r2SCAN meta-GGA gives Cu occupying a Ni site at the coincidence-site-lattice Σ9 (221)[1-10] symmetric tilt boundary in CsCl-type NiAl (most stable site, one solute atom per 0.74 nm²) a smallest Cu-Ni spacing around the Cu solute of 2.39 Å, a smallest Cu-Al spacing around the Cu solute of 2.43 Å, a Q_Bader(Cu solute) of -1.25 e and an atomic volume of the Cu solute (Voronoi) of 11.8 Å3.